DFT results

We ran RPBE//r²SCAN+rVV10 on the reaction Cl* + H* → HCl(g) (recombinative desorption) at neighbouring atoms of two dimers in one row (Si-Cl and Ge-H) on otherwise clean Si0.5Ge0.5(001)-2×1, strained to the lattice of Si (−2.0%) (2.36 nm² cell) (remark: not checked against measurements; one random arrangement of the alloy) and found that its reaction energy (to the separated products) is 1.48 eV, its reaction energy (to the adsorbed products, before desorption) is 1.46 eV and its desorption energy of the gaseous product is 0.02 eV. When the reaction Mo(CO)6 → Mo(CO)5* + CO at a full inhibitor layer of trimethoxy(phenyl)silane (bound by SiPh(OMe)3 + H* → SiC8H11O2* + CH4O; 2.1 per nm²) on amorphous SiO₂ with 4.1×10¹⁴ OH/cm² (1.45 nm² cell) is calculated with HSE06-D3(BJ)//r²SCAN+rVV10 (remark: not checked against measurements; one patch of a glass that a learned potential made; the slab has a lower form), the reaction energy (from the separated reactants to the adsorbed products) is 1.35 eV and the reaction energy (from the separated reactants to the separated products) is 0.75 eV. We ran r²SCAN+rVV10//rev-vdW-DF2 on the reaction SiH2I* → SiHI* + H* on Cu(111) (remark: not checked against measurements) and found that its reaction energy (each species adsorbed separately) is 0.16 eV. We ran optB88-vdW//rev-vdW-DF2 on *CHNH₂ → *NH₂ + *CH on the Al-terminated (110) facet of Al₃Ti (remark: not checked against measurements) and found that its reaction energy (each species adsorbed separately) is -1.28 eV. When the reaction MoHCp2* → MoH(Cp)* + (Cp)* on Mo(110) is calculated with r²SCAN+rVV10//rev-vdW-DF2 (remark: this method puts whole depositions too far uphill), the reaction energy (each species adsorbed separately) is -0.30 eV. When the reaction [C4H9S]* + HfCp(NMe2)3 → NMe2* + [C4H9S]Hf(C5H5)(NMe2)2 (HfCp(NMe2)3 = (cyclopentadienyl)tris(dimethylamido)hafnium) at a full inhibitor layer of butanethiol (bound by BuSH + OH* → C4H9S* + H2O; 3.3 per nm²), less one molecule per cell, on amorphous HfO2 with 6.7 OH per nm² (1.19 nm² cell) is calculated with HSE06-D3(BJ)//r²SCAN+rVV10 (remark: not checked against measurements; in the adsorbed product the ligand only bridges to the surface; one patch of a glass that a learned potential made), the reaction energy (from the separated reactants to the adsorbed products) is -0.33 eV. We ran optB88-vdW//r²SCAN+rVV10 on the reaction [C2H3O2]* + WF6 → F* + [C2H3O2]WF5 at a full inhibitor layer of acetic acid (bound by AcOH + NH2* → C2H3O2* + NH3; 4.3 per nm²) on amorphous Si₃N₄ with 4.3×10¹⁴ cm⁻² NH₂ and 4.3×10¹⁴ cm⁻² NH (1.16 nm² cell) (remark: not checked against measurements; its edge-sharing tetrahedra may be unusually reactive; one patch of a glass that a learned potential made; the by-product is still bonded; the slab has a lower form) and found that its reaction energy (from the separated reactants to an intermediate that still holds the by-product) is 0.75 eV. When the reaction Ru(dmbd)(CO)3* → Ru(CO)3* + dmbd* on Ru(10-15) (dmbd: 2,3-dimethylbutadiene) is calculated with optB88-vdW//rev-vdW-DF2 (remark: this method puts whole depositions too far uphill), the reaction energy (each species adsorbed separately) is -1.81 eV.